First-principles data

SiH<sub>2</sub>SiH<sub>2</sub>* → 2SiH<sub>2</sub>* step on Si-terminated Mo<sub>3</sub>Si(110) + 17.7 F/nm², periodic surface cell of 1.35 square nanometres by rev-vdW-DF2 (remark: not checked against measurements; the surface itself rearranges; only a state on top of the layer, and a chemisorbed one may have been missed; the layer rearranges into a higher form than its reference, and a lower one may exist; an adsorbed state may be short-lived) -> energy of reaction with all species adsorbed separately 0.99 eV